PBEsol+SOC gives Au6 Mn2 Pd3 (space group C2/m) a calculated band gap of 0.00 eV.
hybrid DFT (HSE06) predicts that the (010) surface of Ta3W2Mo2 (space group P-1) (17.9 Å film) has a calculated band gap of 0.00 eV.